Computed values

CsK2RhO2 (space group I4/mmm) (+3% biaxial strain in the (001) plane) was studied in r2SCAN meta-GGA, where its V/N equals 24.6 Å³/atom.